Simulation summary

| Compound | Case | Functional | Remark | Result |
|---|---|---|---|---|
| non-crystalline Zr33.33O66.67 | Cu substitutional on Zr, mean of the sampled sites, Fermi energy at the valence band edge, μ_Cu from fcc Cu, μ_Zr from ω-Zr | r2SCAN | the same calculation in HSE06 failed its lab check; a learned potential made the glass | formation energy in charge state 0 11.09 eV; formation energy in charge state -1 11.47 eV; formation energy in charge state -2 12.66 eV; formation energy in charge state -3 15.33 eV |
| non-crystalline Ti33.33O66.67 | Nb substitutional on Ti, average over sites, Fermi level at the valence band maximum, elemental references bcc Nb and ω-phase Ti | r2SCAN | the same calculation in HSE06 failed its lab check; a learned potential made the glass | formation energy in charge state +1 -1.21 eV; formation energy in charge state 0 1.67 eV; formation energy in charge state -1 4.57 eV |
| amorphous HfSiO4 | interstitial C, mean over sites, Fermi level at the valence band's top, against graphite | r2SCAN | the same calculation in HSE06 failed its lab check; a learned potential made the glass | formation energy in charge state +3 -0.59 eV; formation energy in charge state +2 -0.62 eV; formation energy in charge state +1 2.11 eV; formation energy in charge state 0 4.24 eV; formation energy in charge state -1 7.18 eV; formation energy in charge state -2 10.36 eV |